We ran M06-HF on Cd2CaSb2 [P-3m1] (at p = 6 GPa) and found that its calculated band-gap energy is 5.33 eV.